## amorphous In-Zn oxide (In:Zn = 2:1), Zn atom (bonded to 4 O; to 5 O without the defect; 2.46 Å from the defect) at interstitial H (charge -1; as H on metal; nearest metals In at 1.8 Å, Zn at 2.2 Å, Zn at 2.5 Å, In at 2.7 Å and In at 3.0 Å)
HSE06 on r2SCAN geometries results
remark: such values missed their lab check; a learned potential made the glass; usually not the lowest form at this charge; includes a lasting rearrangement of the glass
C_Q(⁶⁷Zn): 23.8 MHz